{"compound": "diffusion of H along the Σ11 (113)[11̄0] symmetric tilt GB in fcc Ag", "method": "DFT (r2SCAN)", "remark": "this method missed its lab check", "diffusion barrier of interstitial H along [11̄0] [eV]": 0.13, "diffusion barrier of interstitial H along [332̄] [eV]": 0.19}
{"compound": "a-In–Ga–Zn–O with cation ratio In:Ga:Zn = 4:1:1", "system": "Ga atom (bonded to 4 O; to 5 O without the defect; 3.94 Å from the defect) at an O vacancy (charge +2; the missing O was bonded to 3 In and 1 Ga; nearest metals Ga at 2.3 Å, In at 2.6 Å, In at 2.6 Å, In at 2.6 Å and Zn at 2.7 Å)", "method": "HSE06 on r2SCAN geometries", "remark": "such values missed their lab check; a learned potential made the glass", "⁷¹Ga QCC (C_Q) [MHz]": 25.5}
{"compound": "the gas-phase protolysis Ti(CH3CH(CH3)O)4 + HI → Ti(CH3CH(CH3)O)3I + CH3CH(CH3)OH", "method": "transition-state theory with Eckart tunneling on r2SCAN-D4//ωB97X-D3(BJ)", "remark": "the same calculation in ωB97M-V missed its lab check on rates; overstated, as the saddle lies below the reactants; another path may be far faster", "log₁₀ of the rate coefficient in cm³ molecule⁻¹ s⁻¹ at 100 °C in the high-pressure limit": -9.8, "log₁₀ of the rate coefficient in cm³ molecule⁻¹ s⁻¹ at 200 °C in the high-pressure limit": -10.4, "log₁₀ of the rate coefficient in cm³ molecule⁻¹ s⁻¹ at 300 °C in the high-pressure limit": -10.9, "log₁₀ of the rate coefficient in cm³ molecule⁻¹ s⁻¹ at 400 °C in the high-pressure limit": -11.3}
{"compound": "sphalerite-type cadmium(II) telluride", "system": "Re replacing Cd, M_tot = 4 μ_B at q = +1, M_tot = 5 μ_B at q = 0, metastable state at q = +1", "method": "DD-r2SCAN", "remark": "such values missed their lab check", "vertical emission energy for recombination of a conduction band electron with the defect in charge state +1 [eV]": 0.76, "vertical excitation energy from the defect level to the CBM, initial charge state 0 [eV]": 1.40, "photon energy of vertical emission on hole capture at charge 0, if radiative [eV]": 0.40, "E_opt (vertical), hole photoionization to the valence band from charge +1 [eV]": 1.04}